a-InGaZnO (In:Ga:Zn = 3:2:1), hydroxyl's O at interstitial H (charge +1) by r2SCAN with a full core hole (remark: such values missed their lab check; a learned potential made the glass; some sites include a lasting rearrangement of the glass) -> scatter (1σ) of the centroid of the O K-edge absorption (over 32 sites) 0.25 eV, centroid of the O K-edge absorption (over 528 to 548 eV, with 1 eV broadening, calibrated to ZnO's measured peak, mean over the 3 sites where it's bonded to 1 Ga and 1 Zn) 539.28 eV, centroid of the O K-edge absorption (over 528 to 548 eV, with 1 eV broadening, calibrated to ZnO's measured peak, mean over the 4 sites where it's bonded to 2 In) 539.29 eV, centroid of the O K-edge absorption (over 528 to 548 eV, with 1 eV broadening, calibrated to ZnO's measured peak, mean over the 8 sites where it's bonded to 2 In and 1 Ga) 539.42 eV, centroid of the O K-edge absorption (over 528 to 548 eV, with 1 eV broadening, calibrated to ZnO's measured peak, mean over the 4 sites where it's bonded to 2 In and 1 Zn) 539.29 eV, centroid of the O K-edge absorption (over 528 to 548 eV, with 1 eV broadening, calibrated to ZnO's measured peak, mean over the 5 sites where it's bonded to 1 In and 1 Ga) 539.47 eV